Fe3Cu5 in C2/m | r2SCAN | energy of formation: 0.05 eV per atom
InOTi in P321 | r2SCAN | energy of formation: -1.82 eV per atom
FeNi2 in Cmmm | r2SCAN | bulk modulus: 199 GPa
As2Co2O7 in P1 | r2SCAN+U | largest atomic moment: 2.60 μB | magnetisation: 0.00 T | lead of parallel spins over the best other order: -7.7 meV per magnetic atom
Mn2NbSb(112) slab in I4/mmm | r2SCAN | surface energy: 0.96 J/m²
MoO7WZr in C2/m | r2SCAN+rVV10 | volume: 15.8 Å³ per atom
FNbO in P4/mmm | r2SCAN (remark: the magnetic order is undecided) | net moment: 0.16 μB per atom
Rb2ThIrO6 in P63mc | HSE06 | computed least direct gap: 2.06 eV